DFT results

According to r2SCAN+D3(BJ)-ATM, Cl substituting for O (site 1 of 7) in Y3TaO7 (space group P-1) (1 in 28) has a net spin moment of the cell of 1 μB and a largest spin moment on one atom of 0.365 μB.
At the DFT (PBEsol) level, a Ge substitutional on P (Ge_P) (site 2 of 2) in Al5GaN4P2 (space group Cm, no. 8) (sublattice concentration 1/8) (remark: doubtful) shows a net spin moment of the cell of 0.406 μB and a largest spin moment on one atom of 0.076 μB.
At the HSE06 hybrid DFT level, a Zr substitutional on Lu (Zr_Lu) in MoLuO4 (space group C2/c, no. 15) (sublattice concentration 1/4) shows a net spin moment of the cell of 5 μB and a largest spin moment on one atom of 0.987 μB.
According to HSE06 hybrid DFT, Pb substituting for Ti (site 3 of 5) in Ti5Cr2C2N5 (space group R3m) (6.67% Pb) has a net spin moment of the cell of 12.96 μB and a largest spin moment on one atom of 2.446 μB.
At the DFT (PBEsol) level, a Re substitutional on Y (Re_Y) in rock-salt yttrium mononitride (sublattice concentration 1/16) shows a net spin moment of the cell of 2 μB and a largest spin moment on one atom of 1.003 μB.
At the vdW-DF-cx level, a neutral Cs monovacancy (V_Cs) in MnNaCs2H6 (space group P-3m1, no. 164) (simulation box of 30 atoms) shows a net spin moment of the cell of 7 μB and a largest spin moment on one atom of 2.392 μB.
At the r2SCAN meta-GGA level, a Br substitutional on O (Br_O) (next to 1 V) in cubic zirconium vanadate (space group Pa-3, no. 205) (sublattice concentration 1/28) shows a net spin moment of the cell of 1 μB and a largest spin moment on one atom of 0.636 μB.
At the r2SCAN meta-GGA level, a H substitutional on O (H_O) (site 1 of 2) in SiO2 (silicon dioxide) (space group P6_322, no. 182) (sublattice concentration 1/24) shows a net spin moment of the cell of 1 μB and a largest spin moment on one atom of 0.205 μB.
According to HSE06 hybrid DFT, a Ru substitutional on Fe (Ru_Fe) in Ni2Fe2Mn (space group R-3m, no. 166) (sublattice concentration 1/14) (remark: doubtful) has a net spin moment of the cell of 79.94 μB.
According to HISS, a neutral native F interstitial (F_i) in RuNaRb2F6 (space group Fm-3m, no. 225) (simulation box of 30 atoms) has a net spin moment of the cell of 2 μB and a largest spin moment on one atom of 0.742 μB.
According to DFT (PBEsol), a Mo substitutional on Sn (Mo_Sn) in L12 SnPd3 (sublattice concentration 1/8) (remark: doubtful: the moment doesn't fit the electron count, so bands are partly filled on this k-mesh) has a net spin moment of the cell of 1.409 μB and a largest spin moment on one atom of 0.597 μB.
According to PBEsol+U+SOC, a C substitutional on O (C_O) in Ni2SiO4 (nickel(II) orthosilicate) (space group Fd-3m, no. 227) (doped with 12.5% carbon) has a net spin moment of the cell of 5.984 μB, a largest spin moment on one atom of 1.755 μB and a largest orbital moment on one atom, in size of 0.189 μB.
According to DFT (PBEsol), a Sn substitutional on Fe (Sn_Fe) in epsilon-iron monosilicide (doped with 3.12% tin) has a net spin moment of the cell of 2 μB and a largest spin moment on one atom of 0.199 μB.
At the r2SCAN meta-GGA level, Pt substituting for B in zinc-blende BP (space group F-43m) (1 in 27) (remark: doubtful) shows a net spin moment of the cell of 0.185 μB and a largest spin moment on one atom of 0.028 μB.
At the r2SCAN meta-GGA level, a Sc substitutional on Sn (Sc_Sn) in CaSnO3 (calcium tin oxide) (space group R-3, no. 148) (doped with 25% scandium) shows a net spin moment of the cell of 1 μB and a largest spin moment on one atom of 0.181 μB.
According to r2SCAN+rVV10, a Fe substitutional on Mg (Fe_Mg) in wurtzite-stannite Cu2MgSiSe4 (sublattice concentration 1/8) has a net spin moment of the cell of 4 μB and a largest spin moment on one atom of 3.416 μB.
According to DFT (PBEsol), a K substitutional on Ba (K_Ba) in FeLaBa2O6 (space group Fm-3m, no. 225) (sublattice concentration 1/8) (remark: not the ground state) has a net spin moment of the cell of 13 μB and a largest spin moment on one atom of 2.290 μB.
According to DFT (PBEsol), a neutral Ga monovacancy (V_Ga) (site 4 of 5) in AlGa5In2P8 (space group P3m1, no. 156) (simulation box of 48 atoms) (remark: doubtful) has a net spin moment of the cell of 0.125 μB and a largest spin moment on one atom of 0.043 μB.
According to LAK, a neutral Ga monovacancy (V_Ga) (site 3 of 4) in AlGa4P2As3 (space group P1, no. 1) (simulation box of 30 atoms) (remark: doubtful: the moment doesn't fit the electron count, so bands are partly filled on this k-mesh) has a net spin moment of the cell of 1.346 μB and a largest spin moment on one atom of 0.307 μB.
At the r2SCAN meta-GGA level, an As substitutional on S (As_S) (next to 4 Zn) in Zn2MgS3 (space group I-4m2, no. 119) (doped with 3.7% arsenic) shows a net spin moment of the cell of 1 μB and a largest spin moment on one atom of 0.328 μB.
According to r2SCAN+D3(BJ)-ATM, a neutral Sb monovacancy (V_Sb) in MgCaRb2Sb2 (space group P-4m2, no. 115) (simulation box of 24 atoms) (remark: doubtful) has a net spin moment of the cell of 0.333 μB and a largest spin moment on one atom of 0.048 μB.
At the DFT (PBEsol) level, an In substitutional on Sn (In_Sn) in hexagonal SnMn3 (sublattice concentration 1/6) (remark: doubtful) shows a net spin moment of the cell of 29.44 μB.
At the r2SCAN meta-GGA level, a Mg substitutional on Na (Mg_Na) in CrLi2NaO4 (space group I-42m, no. 121) (sublattice concentration 1/4) shows a net spin moment of the cell of 5 μB and a largest spin moment on one atom of 1.239 μB.
At the r2SCAN meta-GGA level, a W substitutional on Mg (W_Mg) in Cu2MgSiS4 (space group Pmn2_1, no. 31) (sublattice concentration 1/4) shows a net spin moment of the cell of 2 μB and a largest spin moment on one atom of 0.972 μB.